| crystal | symmetry | method | remark | formation energy [eV/atom] | expt. |
|---|---|---|---|---|---|
| Cd$_2$Hg$_3$Se$_5$ | R3m, #160 | DFT-PBEsol | - | -0.35 | - |
| Cu$_3$Al | Pmm2, #25 | RPA@r²SCAN | - | -0.14 | Cu3Al (phase not stated): formation enthalpy = -16.8 kcal/mol (298 K) |
| Pb$_3$Mg$_2$S$_3$Se$_2$ | R3m, #160 | DFT-PBEsol | - | -0.84 | - |
| Hf2PtSe3Te3 | Cm | rVV10 | - | -0.76 | - |
| Sr$_2$Bi$_2$O$_2$Se$_3$ | C2/m, #12 | rSCAN | doubtful: it includes the strain energy of another functional's geometry | -1.70 | - |
| VAg$_3$Au | Cmcm, #63 | BEEF-vdW | not the ground state; doubtful | 0.21 | - |
| Ti$_3$Ir$_2$CoAl$_3$ | P$\bar{6}$2m, #189 | optB88-vdW | - | -0.79 | - |
| NbVMo$_2$ | P4/mmm, #123 | MACE-MPA-0 (machine-learned potential) | - | -0.08 | - |
| Ca$_2$In$_4$S$_7$O | R3m, #160 | DFT-r2SCAN | - | -1.29 | - |
| TaNbZn | P4/nmm, #129 | DFT-r2SCAN | - | 0.13 | - |
| Cu$_4$SnGeS$_6$ | Cm, #8 | r²SCAN+D3(BJ)-ATM | - | -0.47 | - |
| MgLaPd$_2$ | R$\bar{3}$m, #166 | r²SCAN+SOC | - | -0.76 | - |
| LiC$_2$N$_2$Br | C2/m, #12 | DFT-PBEsol | - | 0.16 | - |
| Sn$_4$Se$_5$ | I4/m, #87 | DFT-PBEsol | - | -0.39 | - |
| Cd$_5$ZnSe$_3$STe$_2$ | Cm, #8 | DFT-HSE06 | - | -0.71 | - |
| Pt$_6$MgAl | Fm$\bar{3}$m, #225 | WC | - | -0.64 | - |
| HfGe$_3$O$_8$ | P2/m, #10 | optB86b-vdW | doubtful: it includes the strain energy of another functional's geometry | -2.29 | - |
| KAg$_2$PS$_4$ | I$\bar{4}$2m, #121 | PET-OMat-S+D3(BJ) (machine-learned potential) | - | -0.58 | - |
| Ca$_2$Si$_3$GeO$_{10}$ | P$\bar{1}$, #2 | DFT-PBEsol | - | -2.79 | - |
| La$_4$Ni$_3$PtBi$_4$ | P$\bar{4}$3m, #215 | DFT-r2SCAN | - | -0.85 | - |
| BeZn$_3$S$_4$ | P$\bar{4}$3m, #215 | SevenNet-0 (machine-learned potential) | - | -0.87 | - |
| AgNiP | I4/mmm | DFT-r2SCAN | - | -0.12 | - |
| Ba$_2$ZnAl$_7$ | P$\bar{4}$m2, #115 | DFT-r2SCAN | - | -0.28 | - |
| Lu2S | P4/nmm | SG4 | - | -1.26 | - |
| In$_3$Al$_2$P$_2$As$_3$ | Imm2, #44 | MACE-MPA-0 (machine-learned potential) | - | -0.33 | - |
| CuPd$_2$Sn | Fm$\bar{3}$m, #225 | DFT-PBEsol | - | -0.42 | - |
| InAlNSb | P222$_1$, #17 | DFT-PBEsol | - | -0.04 | - |
| Ba$_3$PtN | Pm$\bar{3}$m, #221 | LAK | - | -0.56 | - |
| BaPdTe | I4$_1$md, #109 | rSCAN | doubtful: it includes the strain energy of another functional's geometry | -1.33 | - |
| MgAl$_2$B$_6$ | R$\bar{3}$m, #166 | PET-OMAD-S (machine-learned potential) | - | -0.10 | - |
| NiRh$_5$ | P$\bar{6}$m2, #187 | PET-OMat-S (machine-learned potential) | - | 0.06 | - |
| V6C3N | R3 | DFT-r2SCAN | - | -0.75 | - |